Simulation summary

Crystal & Symmetry & System & Functional & Mean atomic volume [Å³ per atom] \\
\hline
K$_3$Nb$_2$O$_9$Ta & Cmmm & -1% strain applied along the [010] axis & PET-OMat-S+D3(BJ) (machine-learned potential) & 13.0 \\